When N incorporated on the O sublattice in rhombohedral AlLaO₃ (total magnetic moment 0 μB for q = +3 and 1 μB for q = +2, metastable configuration at q = +3) is calculated with DD-r2SCAN (remark: a lower electronic state was found; one charge is never the lowest (negative U); one vibration describes it poorly; such values missed their lab check), the Huang–Rhys factor in charge state +3, starting from the geometry of charge state +2 is 25, the effective vibrational energy ħΩ of the charge +3 state along the +3/+2 configuration coordinate is 54 meV and the effective vibrational energy ħΩ of the charge +2 state along the +3/+2 configuration coordinate is 36 meV.
When a shorted capacitor of tetragonal (P4mm) PbTiO3 (001) between VN(001) electrodes (16 cation planes thick, ending in TiO2 below and PbO above, rock-salt VN strained to fit the film, abrupt single-domain model, at the top electrode) is calculated with r2SCAN+rVV10 (remark: this method missed its lab check; the electrode is strained by up to 5.3%; sensitive to spin; carriers spilled into the film in r2SCAN+rVV10, so barriers and fields reflect a pinned band edge, not the interface; electrons in the film probably pin an interface's barrier; sensitive to the k-mesh; includes any change in the interface's bonding), the change in electron Schottky barrier height on polarization reversal (P away from minus toward the electrode) is -0.06 eV.
We ran G0W0 from r2SCAN + r2SCAN relaxation energies on interstitial Pt in rutile MgF2 in P42/mnm (remark: a lower state may be missing; spin-orbit coupling matters here, and is left out; less sure for a partly filled d or f shell; an unsure finite-size correction; the host's gap may be too narrow; not converged with the cell's size; not checked against measurements) and found that its (3+/2+) triple donor level above the valence band is 3.60 eV and its (2+/1+) double donor level above the valence band is 5.29 eV.
We ran r²SCAN on H_i defect in amorphous In-Sn-Zn oxide, cation ratio In:Sn:Zn = 4:1:1 (-1 charge, hydroxyl H on an O linked to In at 2.24, 2.30, 2.37 Å, next O at 1.74 Å from H) (remark: a learned potential made the glass; this method's wavenumbers just missed their lab check) and found that its harmonic O-H stretching frequency is 3381 1/cm, its O-H bond length is 0.981 Å and its Bader charge of H is 0.60 e.
When the reaction F* + H* → HF(g) (recombinative desorption) at two neighbouring top atoms (Ge-F and Ge-H) on hydrogen-passivated germanium (111) surface outside the reaction site (lateral cell area of 1.25 nm²) is calculated with r2SCAN+rVV10 (remark: this method missed its lab check on barriers), the barrier height is 1.88 eV, the reverse activation barrier measured from the adsorbed final state is 0.22 eV and the maximum uphill energy along the full pathway through desorption, from any state to any later one is 2.07 eV.
We ran LAK on r2SCAN geometries on a Ga atom (bonded to 4 O at 1.83 to 1.84 Å) in amorphous gallium-zinc oxide (5:1 Ga:Zn) (undefected host, quenched structure no. 6) (remark: such values missed their lab check; a learned potential made the glass) and found that its C_Q(⁷¹Ga) is 11.9 MHz.
We ran PBEsol on HSE06 geometries on an N dangling bond (backed by two Si) (charge -1; 3.5 Å into the amorphous Si3N4 from the interface at the N face (000-1) of Al0.25Ga0.75N; nearest its centre are N at 0.0 Å, Si at 1.6 Å and Si at 1.7 Å) in a stack of Si₃N₄ on polar-face Al₀.₂₅Ga₀.₇₅N (remark: atoms' shifts narrowly missed their lab check; one small model of the interface) and found that its defect-induced initial-state N 1s binding-energy shift for one atom 2.8 Å from the defect center (higher-valued of 2 site types at that distance) is -0.47 eV, its defect-induced initial-state Si 2p core-level shift for one atom 2.9 Å from the defect center is -0.54 eV, its defect-induced initial-state N 1s core-level shift for one atom 3.0 Å from the defect center is -0.70 eV, its defect-induced initial-state Si 2p core-level shift for one atom 3.0 Å from the defect center is -0.41 eV, its defect-induced initial-state N 1s core-level shift for one atom 3.2 Å from the defect center is -0.53 eV and its defect-induced initial-state Si 2p core-level shift for one atom 3.2 Å from the defect center is -0.45 eV.
We ran PBEsol on the band of the Si-O stretch of O bonded to Hf and Si (mixed with the Hf-O stretch of O bonded to Hf and Si; one mode per cell) at the reacting site after the step O-H* + Hf(MeCp)2Me(OMe) → O-Hf(MeCp)Me(OMe)* + MeCpH on α-cristobalite SiO₂(101) with a single-silanol density of 4.9 nm⁻² (A_cell = 1.6 nm²) (remark: the product may have lower forms) and found that its mean bond length ⟨r⟩ of the stretching bonds is 1.610 Å.